Computed values

Compound, Symmetry, Method, Hole mass (harmonic mean over directions) [m_e], Shear modulus (Hill average) [GPa], Young's modulus (Hill average) [GPa], Elastic constant C11 [GPa], Elastic constant C12 [GPa]
CdMg4S3Se2, R3m, DFT-PBEsol, 0.588, 16.51, 44.95, 78.34, 46.20